compound; symmetry; system; method; result
Cu2ZnGeTe2S2; P1; temperature: 300; r²SCAN; "maximum directional lattice thermal conductivity at room temperature from the Boltzmann transport equation with r2SCAN 6.60 W/(m·K); average lattice thermal conductivity κ_L at room temperature without isotope scattering (Boltzmann transport equation, r2SCAN) 6.21 W/(m·K); four-phonon scattering fraction for heat-carrying modes at room temperature from the Boltzmann transport equation with r2SCAN 11.6 %; mean free path above which phonons carry half of the heat at room temperature (Boltzmann transport, r²SCAN) 111.6 nm; aa component of the lattice thermal conductivity tensor at room temperature (BTE with r2SCAN force constants) 6.02 W/(m·K); lattice thermal cond. κ_latt ∥ b (T = 300 K, r2SCAN, Boltzmann eq.) 5.93 W/(m·K)"
Ca2InGe2; P4/mbm; -; r²SCAN; "D_calc 4.72 g/cm³; decomposition energy ΔE_d (compound minus competing phases) 27 meV/atom; cohesive energy 3.49 eV/atom; DOS(E_F) 0.39 per eV per atom"
scheelite-type ZrGeO4; -; -; G0W0 from r2SCAN, with spin-orbit coupling where it matters, averaged at 300 K, over all directions; average hole effective mass (G0W0) 3.41 m₀
Cu2GaBS4; I-4; -; an optimally tuned hybrid (PBE-based, with a spin-orbit correction); excess of the minimum direct energy gap over E_g as predicted by the optimally tuned hybrid 0.00 eV
olivine-type Mg2SiS4; -; -; strained cells' stresses (r2SCAN); longitudinal (P-wave) modulus fed into AMSET 106 GPa
brownmillerite Sr2In2O5; -; -; an optimally tuned hybrid (PBE-based); "tuned short-range Fock exchange fraction α 24.6 %; second central moment of the Wannier function used in the tuning procedure 1.26 Å²"
Y3Cu2Ga (0001); P-3m1; -; r²SCAN; electron work function 3.0 eV
Gd2SnI2; P-3m1; -; r2SCAN+rVV10; "maximum local magnetic moment 7.10 μB; J_s 0.00 T; energy of the lowest non-ferromagnetic order relative to the ferromagnetic state -16 meV per magnetic atom"
Ca3Rh2Bi3; Cmcm; -; r2SCAN+rVV10; heat of formation -0.7 eV/atom
CaBe2Te3; Imm2; -; HSE06; "calculated E_g^dir 2.39 eV; calculated band-gap energy (incl. SOC) 2.17 eV; D_calc 4.34 g/cm³; decomposition energy ΔE_d (compound minus competing phases) 189 meV/atom"
hcp Ag; P6_3/mmc; -; phonons alone in r2SCAN, at 300 K; "electron MFP at room temperature 45.1 nm; intrinsic (phonon-limited) resistivity ρ_e-ph at room temperature (r²SCAN plus SOC correction, if any) 1.95 μΩ·cm"
Cd3Se2S; Cc; (33-1) surface; r2SCAN+rVV10; surface formation energy 0.5 J m-2
Bi2InO4F; C2/m; -; HSE06; net magnetic moment μ 0.0 μB/atom
Nd4Zn3Ga; R-3m; -; r²SCAN; bulk modulus B_0 56 GPa
HoPtAs; P6_3/mmc; -; r²SCAN; "D_calc 12.17 g/cm³; decomposition energy ΔE_d (compound minus competing phases) -1 meV/atom; DOS(E_F) 0.21 per eV per atom"
AgCuHgGeTe4; I-4; temperature: 300, mass of: Ge, mass: 300.0; Boltzmann equation in r2SCAN, with Ge's mass set to 300; "mean relative phonon linewidth at room temperature (BTE, r2SCAN, one element's mass changed) 4.10 %; share of κ_lat due to interband phonon tunnelling at room temperature (r2SCAN, Boltzmann equation, mass substitution on one element) 5.00 %; four-phonon contribution to the total scattering rate of heat-carrying phonons at room temperature with one element's mass modified (BTE, r2SCAN) 21.0 %; Λ_50 at room temperature (phonon BTE, r2SCAN, mass of one element changed) 92.6 nm"
Ni4SiB; P2_1/m; -; r²SCAN; bulk modulus B_0 228 GPa
Sc2RuZn3; R-3m; -; r²SCAN; volume 16 Å^3/atom
half-Heusler ZrNiSn; F-43m; temperature: 300, mass of: Zr, mass: 118.7; Boltzmann equation in r2SCAN, with Zr's mass set to 118.7; "directionally averaged κ_L at room temperature from the r2SCAN phonon BTE with one element's mass altered 20.80 W/(m·K); largest eigenvalue of κ_lat (r2SCAN, phonon BTE, T = 300 K, one element's mass altered) 20.80 W/(m·K); lattice thermal conductivity along the least conductive direction at room temperature (BTE, r2SCAN, one element's atomic mass modified) 20.80 W/(m·K); r2SCAN-BTE phonon thermal conductivity anisotropy factor (highest/lowest direction) at room temperature after changing the atomic mass of one element 1.00; direction-averaged κ_L at room temperature without isotope scattering (r2SCAN phonon BTE, modified atomic mass for one element) 23.44 W/(m·K); mean relative phonon linewidth at room temperature (BTE, r2SCAN, one element's mass changed) 0.52 %"
rhombohedral perovskite LaAlO3; -; -; r2SCANh; net magnetic moment μ 0.0 μB/atom
Ag2GaAlO4; C2/m; -; r²SCAN; volume 11 Å^3/atom
SrAl4O7; C2/c; temperature: 300; HSE06; "κ_ph at room temperature along the most thermally conductive direction, from the BTE at the HSE06 level 10.55 W/(m·K); mean lattice contribution to the thermal conductivity at room temperature with all elements monoisotopic (Boltzmann equation, HSE06) 8.21 W/(m·K); Γ_4ph/Γ_total of heat-carrying modes (300 K, BTE, HSE06) 5.3 %; Λ_50 at room temperature (phonon BTE, HSE06) 50.9 nm; κ_lat (a axis, 300 K, HSE06 BTE) 6.95 W/(m·K); lattice thermal conductivity along the b axis at room temperature from the Boltzmann transport equation with HSE06 7.11 W/(m·K)"
Ba2PbBiO6; C2/m; -; r²SCAN; "D_calc 8.07 g/cm³; decomposition energy ΔE_d (compound minus competing phases) 1 meV/atom; cohesive energy 4.58 eV/atom; DOS(E_F) 0.09 per eV per atom"
Co2Ga3; P-3m1; -; LDA; heat of formation -0.3 eV/atom
TiSn2; Fddd; temperature: 300; self-consistent phonons (a learned potential corrected by r2SCAN, on DFT's structure as the potential relaxed it when warm); "minimum static SCPH frequency in the supercell at room temperature with a machine-learned potential corrected to r2SCAN 29 cm-1; static frequency of the softest cell-doubling mode at room temperature (SCPH, r2SCAN-corrected potential) 29 cm-1; static-limit frequency of the softest q = 0 optical phonon at room temperature from SCPH with a machine-learned force field corrected to r²SCAN 50 cm-1; σ^A (300 K, SCPH, r²SCAN-corrected MLIP, incl. zero-point motion) 0.21; equilibrium volume at room temperature (SCPH, r2SCAN-corrected MLIP) 22.67 Å^3/atom; SCPH lattice vibrational free energy at room temperature (r2SCAN-corrected machine-learned force field) -42.0 meV/atom"
MgPtF6; Fm-3m; -; r2SCAN-L; "slope of σ(¹⁹F) vs ΔV/V 0.06 ppm per %; Ω_max(¹⁹F) 195 ppm"
As4Te3; R-3m; -; r2SCAN+rVV10; volume 26 Å^3/atom
Li4Mn3Fe3Sb2O16; P1; -; r2SCAN+U; "maximum local magnetic moment 3.97 μB; J_s 0.12 T; energy of the lowest non-ferromagnetic order relative to the ferromagnetic state -30 meV per magnetic atom"
Co2In3; C2/m; -; r²SCAN; "D_calc 8.38 g/cm³; decomposition energy ΔE_d (compound minus competing phases) 86 meV/atom; cohesive energy 3.25 eV/atom; DOS(E_F) 0.33 per eV per atom"
LiBeBO3; P-1; -; PBE0; heat of formation -2.6 eV/atom
Cd2Si2BiAs3; C2; -; HSE06; heat of formation -0.1 eV/atom
Y5Cd4Al (105); P4/mmm; -; r²SCAN; surface formation energy 1.1 J m-2